DFT results

Compound, Space group, Case, Method, Remark, Result
pre-reactive complex of the gas-phase protonolysis reaction VOCl3 + (CH3)3CNH2 -> VO((CH3)3CNH)Cl2 + HCl, -, spin multiplicity 1, PBE0-D3(BJ)//ωB97X-D3(BJ), not checked against measurements, enthalpy at 298 K relative to the separated reactants -70.5 kJ/mol
bare Ru(0001), -, "band of the C-H stretch of CH3 bonded to Ru and Si (the 3rd highest in wavenumber of 3 such; one mode per cell) at the reacting site before the step Cl* + SiMe3* → SiMe3Cl (earlier: SiMe3Cl dissociates at its bond to Cl), 1.0 nm² cell", GGA-PBEsol, not checked against measurements, "infrared intensity (per cell, field normal to the surface) 0.1 km/mol"
AlIr, Pm-3m, substitutional Zr on the Ir site, r²SCAN, not checked against measurements; the ideal crystal is unstable in this method; a structure wasn't relaxed in its final electronic state; may not be converged with the cell's size, solution energy (against bulk Zr and bulk Ir) 2.97 eV
"gallium zinc oxide (amorphous, 1 Ga per 1 Zn)", -, "Ga atom (bonded to 5 O; to 4 O without the defect; 2.64 Å from the defect) at interstitial H (charge -1; as a hydroxyl; nearest metals Zn at 2.5 Å, Ga at 2.6 Å, Ga at 2.6 Å, Zn at 2.7 Å and Zn at 2.9 Å)", r²SCAN, such values missed their lab check; a learned potential made the glass; metals trap two of the electrons, quadrupole coupling C_Q of ⁷¹Ga -9.4 MHz; field-gradient asymmetry η 0.66